Relaxed structures from a DFT study of Ni on Ga's site at the P core of the perfect 60° dislocation in GaP (F-43m)

They can include metastable forms and reference structures, such as a clean host or a free molecule. Learned potentials proposed many of the starting structures, and made any amorphous part.

The defect in the dipole's cell (Ga287NiP288, net moment 1 μB), relaxed in r2SCAN:
576
Lattice="18.2202 -18.9769 -0.8794 21.7806 18.9769 0.4988 0 0 15.4207" pbc="T T T"
P 23.843 -0.405 -0.213
P 15.489 -3.614 0.037
P 22.119 -3.559 0.002
Ni 11.183 -2.929 0.045
Ga 17.633 -2.771 -0.019
Ga 24.337 -2.747 0.009
P 20.067 -6.72 0.136
Ga 22.284 -5.926 0.124
P 19.853 -16.205 0.19
Ga 15.499 -15.426 0.24
Ga 22.133 -15.4 0.198
P 22.294 -13.03 0.22
Ga 17.861 -12.252 0.24
Ga 24.563 -12.262 0.247
P 17.906 -9.89 0.236
P 24.619 -9.869 0.218
Ga 20.119 -9.086 0.199
P 26.881 -6.641 0.193
Ga 15.645 -5.966 0.183
P 29.173 -3.285 0.17
P 15.65 -13.068 0.296
Ga 13.537 -9.158 0.345
Ga 26.874 -9.061 0.26
P 13.498 -6.84 0.341
Ga 29.137 -5.743 0.256
P 11.332 -9.903 0.484
Ga 31.64 -2.626 0.457
Ga 9.167 -5.957 0.611
P 38.913 -0.421 0.626
Ga 34.58 0.414 0.642
P 6.945 -6.708 0.695
P 32.281 -0.314 0.665
P 9.257 -3.608 0.761
Ga 4.995 -2.747 0.84
P 35.06 2.753 0.8
Ga 33.112 6.759 0.923
P 5.585 -0.419 1.018
Ga 1.185 0.426 1.011
Ga 30.891 3.801 0.969
P 30.889 6.101 1.029
Ga 7.934 0.345 1.101
P 8.489 2.668 1.125
Ga 28.701 9.934 1.129
P 28.729 3.025 1.17
P 10.878 5.791 1.232
Ga 26.505 6.842 1.223
P 13.134 9.088 1.241
P 26.485 9.174 1.229
Ga 10.904 3.354 1.284
P 24.346 5.962 1.321
Ga 13.129 6.667 1.299
P 19.874 9.077 1.338
Ga 15.392 9.878 1.309
Ga 22.093 9.884 1.314
P 22.151 12.248 1.338
P 15.456 12.268 1.308
Ga 24.366 13.073 1.301
P 15.608 2.721 1.433
Ga 24.474 3.605 1.383
P 17.689 5.909 1.372
Ga 19.911 6.71 1.368
Ga 17.728 13.035 1.351
P 17.93 15.402 1.404
P 24.544 15.433 1.374
Ga 20.215 16.213 1.417
P 13.783 -0.52 1.524
P 22.317 2.76 1.469
Ga 17.833 3.538 1.454
Ga 15.965 0.361 1.585
P 20.523 -0.416 1.693
P 27.155 -0.336 1.707
Ga 22.695 0.411 1.677
P 12.069 -3.743 1.934
P 18.756 -3.572 1.928
Ga 14.209 -2.861 1.856
Ga 20.944 -2.764 1.902
Ga 29.087 0.85 1.886
P 25.573 -3.505 1.979
Ga 27.831 -2.64 2.025
Ga 18.783 -15.405 2.126
Ga 21.188 -12.24 2.148
P 21.242 -9.87 2.13
Ga 23.481 -9.081 2.135
P 16.749 -6.745 2.116
P 23.447 -6.702 2.068
Ga 18.936 -5.933 2.055
Ga 25.684 -5.886 2.097
P 16.543 -16.235 2.155
P 18.951 -13.041 2.162
Ga 14.593 -12.259 2.239
P 27.998 -9.907 2.208
Ga 16.808 -9.098 2.168
P 30.27 -6.61 2.214
Ga 12.36 -6.034 2.239
P 14.62 -9.921 2.262
Ga 32.562 -5.882 2.35
Ga 10.216 -9.152 2.421
P 32.727 -3.499 2.392
P 10.192 -6.845 2.483
Ga 35.075 -2.752 2.457
Ga 5.851 -5.96 2.644
P 35.602 -0.42 2.561
Ga 37.88 0.397 2.562
Ga 31.357 0.668 2.631
P 5.93 -3.621 2.748
Ga 8.128 -2.938 2.697
Ga 34.085 3.63 2.748
P 34.169 5.962 2.829
P 2.245 -0.395 2.922
P 31.886 2.948 2.863
P 8.779 -0.682 3.036
Ga 4.54 0.416 2.953
P 5.015 2.76 2.998
Ga 29.793 6.836 2.978
P 29.769 9.148 3.032
Ga 7.354 3.495 3.055
Ga 27.651 3.778 3.111
P 7.463 5.887 3.062
P 27.594 6.091 3.136
Ga 9.746 6.642 3.141
Ga 12.011 9.935 3.149
P 12.168 2.626 3.24
P 14.303 5.893 3.249
P 16.522 9.081 3.246
P 23.189 9.094 3.233
Ga 25.381 9.923 3.169
P 25.419 12.265 3.212
P 25.572 2.804 3.316
Ga 14.41 3.506 3.326
P 21.036 5.921 3.3
Ga 16.545 6.7 3.287
Ga 23.231 6.737 3.25
Ga 18.764 9.869 3.265
P 18.831 12.239 3.277
Ga 21.072 13.043 3.275
P 21.275 15.407 3.334
Ga 23.521 16.245 3.319
Ga 12.621 0.265 3.391
P 18.992 2.747 3.405
Ga 21.186 3.559 3.38
P 17.152 -0.425 3.562
P 23.84 -0.406 3.643
Ga 19.341 0.39 3.57
Ga 25.984 0.473 3.589
P 15.377 -3.609 3.838
Ga 17.549 -2.773 3.794
P 22.117 -3.559 3.855
Ga 24.335 -2.747 3.863
P 19.859 -16.207 4.044
Ga 22.141 -15.408 4.05
P 20.066 -6.719 3.991
P 26.882 -6.643 4.049
Ga 15.616 -5.953 4.027
Ga 22.283 -5.926 3.978
P 29.174 -3.286 4.025
Ga 11.188 -3.016 4.032
Ga 15.497 -15.428 4.094
P 15.651 -13.071 4.15
P 22.298 -13.036 4.074
Ga 17.86 -12.251 4.094
Ga 24.568 -12.27 4.104
P 17.906 -9.889 4.09
P 24.622 -9.875 4.074
Ga 20.118 -9.084 4.053
Ga 26.876 -9.064 4.117
Ga 29.137 -5.744 4.111
P 10.694 -0.734 4.117
Ga 13.514 -9.123 4.185
P 13.454 -6.79 4.163
P 11.319 -9.893 4.327
Ga 31.639 -2.627 4.311
Ga 9.1 -6.125 4.441
P 6.881 -6.782 4.549
P 38.925 -0.421 4.478
P 32.279 -0.314 4.519
Ga 34.577 0.413 4.494
P 9.091 -3.834 4.567
Ga 4.991 -2.742 4.706
P 35.059 2.752 4.654
Ga 30.891 3.803 4.823
Ga 33.109 6.767 4.774
P 5.551 -0.421 4.896
Ga 7.888 0.337 4.94
Ga 1.205 0.422 4.858
P 30.887 6.104 4.881
P 8.494 2.658 4.99
P 28.729 3.026 5.023
Ga 28.664 9.88 4.983
Ga 10.911 3.343 5.127
P 10.881 5.788 5.089
Ga 26.49 6.818 5.077
P 13.135 9.091 5.097
P 26.456 9.142 5.084
Ga 24.465 3.593 5.237
P 17.695 5.917 5.227
P 24.332 5.948 5.176
Ga 13.129 6.67 5.154
Ga 19.915 6.714 5.223
P 19.878 9.08 5.192
Ga 15.394 9.881 5.165
Ga 22.096 9.886 5.168
P 22.155 12.249 5.193
P 15.458 12.27 5.164
Ga 17.73 13.037 5.207
Ga 24.369 13.073 5.157
P 24.544 15.431 5.234
P 15.619 2.733 5.289
P 22.308 2.753 5.323
Ga 17.838 3.548 5.311
P 17.933 15.403 5.26
Ga 20.219 16.214 5.272
P 13.857 -0.5 5.399
P 20.499 -0.418 5.539
Ga 16.009 0.376 5.466
Ga 22.677 0.403 5.527
P 27.157 -0.336 5.56
P 18.717 -3.569 5.748
Ga 20.915 -2.767 5.737
Ga 29.088 0.851 5.74
P 25.575 -3.506 5.832
Ga 14.329 -2.821 5.787
P 23.447 -6.701 5.92
Ga 18.923 -5.929 5.901
Ga 27.833 -2.64 5.879
P 16.541 -16.235 6.008
Ga 18.781 -15.404 5.975
P 18.95 -13.041 6.013
Ga 21.186 -12.238 5.997
P 21.241 -9.869 5.982
Ga 16.8 -9.095 6.015
Ga 23.48 -9.08 5.987
P 16.734 -6.739 5.956
Ga 25.685 -5.886 5.951
P 12.24 -3.737 6.008
Ga 14.589 -12.253 6.084
P 14.609 -9.911 6.096
P 27.998 -9.912 6.065
P 30.269 -6.611 6.07
Ga 12.371 -6.053 6.116
Ga 32.562 -5.882 6.205
P 32.726 -3.499 6.247
Ga 10.222 -9.162 6.283
P 10.197 -6.854 6.34
Ga 35.073 -2.752 6.311
P 35.597 -0.42 6.412
Ga 37.874 0.398 6.407
Ga 5.848 -5.967 6.502
Ga 8.156 -2.964 6.545
Ga 31.358 0.668 6.485
P 5.945 -3.624 6.605
Ga 34.085 3.632 6.601
P 31.886 2.949 6.717
P 34.166 5.964 6.679
P 2.233 -0.395 6.788
Ga 4.525 0.417 6.821
Ga 29.794 6.831 6.834
P 8.795 -0.698 6.908
P 5.013 2.758 6.858
Ga 7.357 3.482 6.91
P 7.464 5.878 6.922
P 29.77 9.142 6.887
Ga 27.65 3.774 6.967
P 27.594 6.087 6.99
Ga 9.748 6.635 6.996
Ga 12.01 9.934 7.005
Ga 25.377 9.919 7.027
P 12.17 2.617 7.091
P 14.303 5.891 7.104
Ga 16.545 6.7 7.142
Ga 23.23 6.735 7.107
P 16.522 9.08 7.102
P 23.186 9.093 7.09
Ga 18.764 9.869 7.12
P 18.832 12.239 7.132
P 25.416 12.261 7.07
Ga 21.074 13.043 7.13
Ga 12.627 0.255 7.232
P 25.571 2.802 7.17
Ga 14.409 3.503 7.179
Ga 21.187 3.56 7.238
P 21.035 5.922 7.156
P 21.275 15.406 7.192
Ga 23.522 16.243 7.178
P 18.995 2.75 7.263
P 17.171 -0.424 7.441
Ga 19.354 0.396 7.439
Ga 25.982 0.47 7.44
P 23.837 -0.408 7.491
P 15.459 -3.607 7.733
P 22.11 -3.56 7.692
Ga 17.61 -2.769 7.67
Ga 24.329 -2.749 7.709
P 20.061 -6.718 7.836
Ga 22.279 -5.926 7.827
P 19.849 -16.204 7.895
Ga 15.496 -15.424 7.947
Ga 22.128 -15.396 7.897
P 22.293 -13.027 7.926
Ga 17.858 -12.251 7.945
P 17.902 -9.889 7.938
P 24.62 -9.868 7.926
Ga 20.115 -9.084 7.903
P 26.881 -6.642 7.903
Ga 15.633 -5.96 7.888
P 29.173 -3.286 7.88
P 15.646 -13.064 8.001
Ga 24.562 -12.26 7.951
Ga 13.527 -9.151 8.041
Ga 26.876 -9.063 7.971
P 13.478 -6.826 8.018
Ga 29.137 -5.743 7.967
Ga 11.197 -2.977 7.988
P 10.699 -0.703 8.024
P 11.325 -9.904 8.186
Ga 31.64 -2.625 8.167
Ga 9.109 -6.139 8.302
P 38.901 -0.421 8.329
Ga 34.58 0.416 8.35
P 6.886 -6.786 8.405
P 9.107 -3.846 8.428
P 32.28 -0.313 8.375
P 35.058 2.756 8.509
Ga 5 -2.75 8.562
Ga 33.11 6.758 8.631
Ga 1.166 0.428 8.702
Ga 30.891 3.799 8.678
P 30.887 6.099 8.737
P 5.545 -0.428 8.765
Ga 7.9 0.303 8.823
Ga 28.667 9.875 8.838
P 8.49 2.634 8.854
P 28.729 3.022 8.878
P 10.88 5.772 8.947
Ga 26.492 6.817 8.933
P 26.457 9.141 8.94
Ga 10.905 3.318 8.976
P 24.334 5.949 9.032
Ga 13.126 6.663 9.008
P 13.133 9.086 8.953
P 19.875 9.078 9.048
Ga 15.392 9.878 9.02
Ga 22.093 9.884 9.025
P 22.152 12.247 9.05
P 15.456 12.268 9.019
Ga 24.367 13.069 9.014
P 15.614 2.724 9.145
Ga 24.469 3.595 9.092
P 17.691 5.913 9.083
Ga 19.912 6.711 9.079
Ga 17.728 13.034 9.061
P 17.927 15.402 9.114
P 24.55 15.426 9.092
Ga 20.211 16.212 9.124
P 22.313 2.755 9.179
Ga 17.835 3.543 9.168
P 13.827 -0.514 9.296
Ga 15.997 0.365 9.335
P 20.522 -0.418 9.396
P 27.154 -0.337 9.414
Ga 22.693 0.408 9.383
P 18.769 -3.572 9.612
Ga 20.953 -2.766 9.597
Ga 29.087 0.847 9.595
P 25.568 -3.505 9.684
Ga 14.369 -2.825 9.658
Ga 27.828 -2.64 9.732
Ga 18.78 -15.403 9.831
P 21.238 -9.867 9.836
Ga 23.477 -9.078 9.841
P 16.75 -6.749 9.812
P 23.444 -6.699 9.773
Ga 18.937 -5.933 9.758
Ga 25.681 -5.886 9.804
P 16.54 -16.234 9.862
P 18.948 -13.04 9.868
Ga 14.591 -12.255 9.944
Ga 21.184 -12.237 9.853
P 27.996 -9.913 9.919
Ga 16.807 -9.103 9.871
P 30.268 -6.612 9.926
P 12.298 -3.792 9.868
P 14.614 -9.915 9.962
Ga 12.391 -6.105 9.966
Ga 10.226 -9.173 10.142
Ga 32.561 -5.883 10.06
P 32.725 -3.5 10.103
P 10.204 -6.867 10.202
Ga 35.072 -2.752 10.167
P 35.598 -0.42 10.27
Ga 37.875 0.399 10.269
Ga 31.358 0.669 10.342
Ga 5.853 -5.976 10.36
Ga 8.177 -3.007 10.425
P 5.956 -3.634 10.464
Ga 34.084 3.633 10.46
P 34.166 5.967 10.541
P 2.185 -0.392 10.627
Ga 4.446 0.435 10.635
P 31.885 2.95 10.575
P 4.993 2.766 10.702
Ga 7.336 3.504 10.747
Ga 29.795 6.827 10.69
P 29.772 9.137 10.742
Ga 27.652 3.773 10.822
P 7.455 5.892 10.767
P 27.595 6.085 10.846
Ga 9.742 6.634 10.845
P 8.783 -0.739 10.867
P 23.187 9.093 10.946
Ga 12.009 9.932 10.859
Ga 25.379 9.917 10.883
P 25.418 12.259 10.926
P 12.154 2.597 10.968
P 25.573 2.802 11.026
Ga 14.41 3.492 11.038
P 14.296 5.881 10.96
P 21.037 5.924 11.012
Ga 16.541 6.694 10.997
Ga 23.232 6.736 10.963
P 16.518 9.075 10.957
Ga 18.761 9.866 10.975
P 18.827 12.236 10.987
Ga 21.068 13.04 10.985
P 21.267 15.404 11.044
Ga 23.51 16.24 11.025
P 19 2.752 11.118
Ga 21.192 3.563 11.092
Ga 12.715 0.275 11.206
P 17.202 -0.426 11.288
Ga 19.376 0.399 11.288
Ga 25.986 0.471 11.298
P 23.842 -0.407 11.35
Ga 17.657 -2.767 11.522
P 15.523 -3.622 11.567
P 22.119 -3.559 11.561
Ga 24.336 -2.748 11.571
P 20.067 -6.719 11.697
Ga 15.648 -5.972 11.741
Ga 22.283 -5.926 11.686
P 29.171 -3.286 11.735
P 19.85 -16.204 11.754
Ga 15.498 -15.427 11.803
Ga 22.129 -15.399 11.756
P 22.292 -13.029 11.783
Ga 17.86 -12.252 11.803
Ga 24.561 -12.261 11.808
P 17.905 -9.89 11.798
P 24.618 -9.868 11.781
Ga 20.118 -9.085 11.761
Ga 26.873 -9.061 11.824
P 26.879 -6.641 11.757
Ga 29.135 -5.743 11.821
P 15.65 -13.069 11.857
Ga 13.53 -9.141 11.907
P 13.487 -6.814 11.894
Ga 11.302 -3.211 11.882
P 10.775 -0.912 11.92
Ga 31.638 -2.626 12.021
P 11.326 -9.889 12.056
Ga 9.118 -6.169 12.176
P 38.909 -0.42 12.192
P 32.279 -0.314 12.23
Ga 34.579 0.414 12.206
P 6.889 -6.796 12.263
P 9.128 -3.88 12.308
Ga 4.987 -2.753 12.404
P 35.059 2.753 12.364
Ga 30.892 3.805 12.537
Ga 33.111 6.77 12.494
P 5.437 -0.406 12.564
Ga 1.179 0.428 12.574
Ga 7.694 0.363 12.611
P 30.889 6.106 12.597
P 8.441 2.65 12.683
P 28.73 3.027 12.737
Ga 28.669 9.867 12.694
Ga 10.877 3.323 12.838
P 10.868 5.772 12.801
Ga 26.493 6.815 12.788
P 13.13 9.08 12.808
P 26.458 9.138 12.796
Ga 24.47 3.594 12.948
P 17.694 5.917 12.938
P 24.335 5.948 12.887
Ga 13.12 6.656 12.864
Ga 19.915 6.714 12.935
P 19.876 9.08 12.904
Ga 15.389 9.874 12.876
Ga 22.095 9.885 12.88
P 22.151 12.248 12.904
P 15.454 12.265 12.874
Ga 17.726 13.033 12.917
Ga 24.366 13.07 12.867
P 24.54 15.429 12.94
P 15.625 2.729 13.002
P 22.313 2.755 13.034
Ga 17.845 3.551 13.023
P 17.927 15.401 12.97
Ga 20.211 16.213 12.981
P 13.928 -0.513 13.152
Ga 16.07 0.384 13.186
Ga 22.693 0.407 13.241
P 20.521 -0.418 13.257
P 27.157 -0.335 13.272
P 18.762 -3.572 13.488
P 25.572 -3.504 13.544
Ga 14.44 -2.85 13.472
Ga 20.949 -2.766 13.464
Ga 29.088 0.853 13.454
P 23.446 -6.699 13.632
Ga 18.939 -5.933 13.618
Ga 27.831 -2.639 13.59
P 16.541 -16.234 13.72
Ga 18.781 -15.403 13.69
P 18.949 -13.04 13.726
Ga 21.185 -12.238 13.711
P 21.24 -9.868 13.694
Ga 16.809 -9.102 13.731
Ga 23.479 -9.079 13.698
P 16.752 -6.749 13.676
Ga 25.683 -5.885 13.661
Ga 14.594 -12.26 13.8
P 14.62 -9.922 13.819
P 27.995 -9.908 13.773
P 30.268 -6.611 13.78
P 12.395 -3.749 13.837
Ga 12.423 -6.06 13.861
Ga 32.561 -5.883 13.915
Ga 10.233 -9.132 14.015
P 32.725 -3.5 13.958
Ga 35.073 -2.753 14.022
P 10.229 -6.818 14.089
P 35.598 -0.42 14.126
Ga 37.876 0.399 14.127
Ga 5.838 -5.992 14.211
Ga 31.359 0.668 14.197
P 5.917 -3.659 14.31
Ga 8.122 -3.002 14.273
P 10.664 -1.107 14.29
Ga 34.086 3.63 14.313
P 31.887 2.948 14.43
P 34.17 5.962 14.394
P 8.55 -0.672 14.498
P 2.218 -0.393 14.499
Ga 4.499 0.431 14.537
P 5 2.767 14.566
Ga 7.338 3.502 14.61
P 7.456 5.891 14.627
Ga 29.8 6.844 14.55
P 29.784 9.159 14.603
Ga 27.654 3.782 14.68
P 27.6 6.097 14.703
Ga 9.74 6.641 14.702
Ga 12.009 9.934 14.714
Ga 25.377 9.912 14.739
P 12.124 2.572 14.817
P 14.288 5.865 14.814
Ga 23.231 6.735 14.818
P 16.515 9.069 14.812
P 23.185 9.09 14.802
Ga 18.759 9.863 14.831
P 18.827 12.234 14.842
P 25.408 12.251 14.78
Ga 21.068 13.04 14.84
P 25.575 2.807 14.882
Ga 14.396 3.47 14.893
Ga 21.192 3.562 14.948
P 21.037 5.923 14.867
Ga 16.535 6.685 14.853
P 21.269 15.405 14.899
Ga 23.513 16.244 14.884
Ga 12.609 0.218 14.953
P 19.001 2.751 14.973
P 17.199 -0.427 15.157
Ga 19.374 0.399 15.153
Ga 25.987 0.475 15.154
